Hf-Zr-Mo-Cu compound HfZrMoCu (F-43m, No. 216) by r²SCAN => Fermi-level density of states 0.66 per eV per atom
Ti4C2As (Cmcm, No. 63) by r²SCAN => Fermi-level density of states 0.37 per eV per atom
β-TiFeH (Pmma, No. 51) by r²SCAN => Fermi-level density of states 0.39 per eV per atom
Ca-Zr-Bi compound CaZrBi (I4/mmm, No. 139) by r2SCAN+rVV10 => Fermi-level density of states 0.76 per eV per atom